{"compound": "monoclinic Li2SiP2", "space_group": "Cc, no. 9", "method": "HSE06", "E_f [eV atom⁻¹]": -0.59}
{"compound": "MnAuSb", "space_group": "F-43m", "method": "r2SCAN", "E_f [eV atom⁻¹]": -0.20}
{"compound": "cubic Ba2TiSnO6", "space_group": "Fm-3m, no. 225", "method": "HSEsol", "E_f [eV atom⁻¹]": -2.87}
{"compound": "tetragonal Gd2CO", "space_group": "I41/amd, no. 141", "method": "PBE", "E_f [eV atom⁻¹]": -1.64}
{"compound": "orthorhombic AlOBr", "space_group": "Pca21, no. 29", "method": "HSE06+D3", "E_f [eV atom⁻¹]": -2.29}
{"compound": "trigonal Co2AlGeSi", "space_group": "P3m1, no. 156", "method": "r2SCAN", "E_f [eV atom⁻¹]": -0.30}
{"compound": "perovskite ScVO3", "method": "PBE", "E_f [eV atom⁻¹]": -2.84}
{"compound": "Ca2Ru3Rh3B4", "space_group": "P6/mmm", "method": "PBEsol", "E_f [eV atom⁻¹]": -0.46}